Computed values

* gold at the commensurate interface between Cu(111) and the Ta-terminated (0001) surface of trigonal Ta2N, areal solute density 1/0.72 nm⁻², commensurate 13:9 surface cells, θ = 13.9°, ε(Ta2N) = -1.2%, -1.2%: PBEsol (remark: the same calculation in r2SCAN missed its lab check; an idealized interface, with no sites tried inside the Ta2N; the conductor would break within itself first) change in Griffith work of interfacial separation per solute atom (Rice-Wang, negative if embrittling), solute on the copper fracture surface -0.41 eV
* pristine (101) facet of anatase TiO2, Xe atom (bonded to 2 F) of intact adsorbed XeF2, coverage = 0.86/nm2: HSE06 ΔSCF on r2SCAN+rVV10 geometries (remark: its lab check passed, but had no case like this; at best metastable, as a reacted form is lower; less sure, as electrons probably drifted into a level that the hole pulls down) Xe 3d5/2 binding energy (referenced to the vacuum level of the adsorbate-free surface, calibrated to one measured line) 678.75 eV
* amorphous Ga-Zn oxide (Ga:Zn = 1:1), O atom (bonded to 1 Ga and 2 Zn at 1.80 to 1.94 Å) (the higher in coupling of 2 such), defect-free, quenched sample 7: HSE06 on r2SCAN geometries (remark: such values missed their lab check; a learned potential made the glass) C_Q(¹⁷O) 4.70 MHz
* gas-phase dissociative ionization e⁻ + Sn(OEt)4 → Sn(OEt)3 + OEt⁺ (rearranged) + 2 e⁻: PBE0-D3(BJ)//ωB97X-D3(BJ) (remark: not checked against measurements) minimum energy thermochemically required for the reaction at 0 K 9.35 eV